Simulation summary

rev-vdW-DF2//r2SCAN+rVV10 gives the reaction SbH3(g) → SbH2* + H* (dissociative adsorption) at facing atoms of two dimer rows (bare Si and bare Si) on clean Si(001)-(2×1) surface (2.36 nm² cell) (remark: not checked against measurements; a state with two lone dangling bonds may have a lower, spin-polarized form) a reaction energy (from the separated reactants to the product) of -2.05 eV.